Computed values

We ran r²SCAN on La2RuZn2 (C2/m, monoclinic) and found that its σ_abs/V for a small spherical nanoparticle in water at λ = 400–700 nm is 16 μm²/μm³ and its σ_abs/V for a small spherical nanoparticle in water at λ = 700–1350 nm is 4.7 μm²/μm³.
We ran r²SCAN on Ir2FeAl (Fm-3m, cubic) and found that its 5d-projected local density of states at the Fermi level per eV per iridium atom is 0.30, its 3d-projected local density of states at the Fermi level per eV per iron atom is 1.17 and its 3p-projected local density of states at the Fermi level per eV per aluminum atom is 0.089.